Calculated properties

We ran PBEsol on orthorhombic Pd4Co2Si3 (Amm2) and found that its theoretical band gap is 0.00 eV.
We ran PBEsol on Cd2Sb2O7 (Fd-3m) (on the lattice of Cd2Os2O7) and found that its mean distance to the nearest neighbour is 2.024 Å and its mean distance from the Sb site to its 6 nearest neighbours is 1.958 Å.